Compound & Case & Functional & Remark & Result \\
\hline
a-InGaZnO₄ (cooling rate 3 K/ps) & O atom (bonded to 2 In and 1 Ga; 2.75 Å from the defect) at interstitial H (charge +1; as a hydroxyl; nearest metals Zn at 2.4 Å, Zn at 2.4 Å, In at 2.5 Å, Ga at 2.6 Å and Ga at 2.9 Å) & r²SCAN & such values missed their lab check; a learned potential made the glass; includes a lasting rearrangement of the glass & ¹⁷O quadrupolar coupling constant C_Q 4.89 MHz; asymmetry η_Q of the quadrupole coupling tensor 0.19 \\
a-InGaZnO (In:Ga:Zn = 3:1:2) & O atom (bonded to 2 In, 1 Ga and 1 Zn; 2.54 Å from the defect) at interstitial H (charge -1; as H on metal; nearest metals In at 1.8 Å, Ga at 2.2 Å, Zn at 2.3 Å, In at 3.1 Å and In at 3.3 Å) & LAK on r2SCAN geometries & such values missed their lab check; a learned potential made the glass; usually not the lowest form at this charge & ¹⁷O quadrupolar coupling constant C_Q 3.27 MHz \\
amorphous In-Zn oxide (In:Zn = 1:1) & O atom (bonded to 1 In and 3 Zn; 2.95 Å from the defect) at an O vacancy (charge 0; the missing O was bonded to 1 In and 3 Zn; nearest metals In at 1.7 Å, Zn at 1.7 Å, Zn at 1.7 Å, Zn at 2.6 Å and Zn at 3.3 Å) & HSE06 on r2SCAN geometries & such values missed their lab check; a learned potential made the glass; the sign means little, as η is near 1 & ¹⁷O quadrupolar coupling constant C_Q 3.14 MHz \\
a-InGaZnO (In:Ga:Zn = 4:2:3) & O atom (bonded to 2 In and 1 Ga; 2.85 Å from the defect) at an O vacancy holding one H (charge +1; as H on metal; the missing O was bonded to 1 In, 1 Ga and 1 Zn; nearest metals Ga at 2.0 Å, Zn at 2.0 Å, In at 2.2 Å, In at 3.2 Å and In at 3.3 Å) & LAK on r2SCAN geometries & such values missed their lab check; a learned potential made the glass; includes a lasting rearrangement of the glass & ¹⁷O quadrupolar coupling constant C_Q 4.96 MHz \\
a-InGaZnO (In:Ga:Zn = 1:2:1) & O atom (bonded to 1 Ga and 2 Zn; 2.50 Å from the defect) at an O vacancy holding two H (charge 0; as two H on metals; the missing O was bonded to 1 In, 2 Ga and 1 Zn; nearest metals Ga at 1.8 Å, Ga at 2.1 Å, In at 2.1 Å, Zn at 2.6 Å and Zn at 3.6 Å) & LAK on r2SCAN geometries & such values missed their lab check; a learned potential made the glass & ¹⁷O quadrupolar coupling constant C_Q 4.13 MHz \\
a-InZnO (In:Zn = 1:3) & O atom (bonded to 2 In and 2 Zn; to 3 In and 2 Zn without the defect; 2.78 Å from the defect) at an O vacancy (charge +2; the missing O was bonded to 1 In and 3 Zn; nearest metals Zn at 2.0 Å, Zn at 2.3 Å, In at 2.6 Å, Zn at 2.7 Å and Zn at 3.3 Å) & HSE06 on r2SCAN geometries & such values missed their lab check; a learned potential made the glass & ¹⁷O quadrupolar coupling constant C_Q 2.63 MHz \\
amorphous Ga₂O₃ & O atom (bonded to 3 Ga at 1.81 to 2.06 Å), quenched sample no. 1, free of defects & HSE06 on r2SCAN geometries & such values missed their lab check; a learned potential made the glass & ¹⁷O quadrupolar coupling constant C_Q 5.61 MHz \\
amorphous In-Ga-Zn oxide (In:Ga:Zn = 5:1:3) & O atom (bonded to 1 In, 1 Ga and 2 Zn at 1.86 to 2.35 Å) (the higher in coupling of 2 such), defect-free, quenched sample 1 & HSE06 on r2SCAN geometries & such values missed their lab check; a learned potential made the glass & ¹⁷O quadrupolar coupling constant C_Q 2.05 MHz \\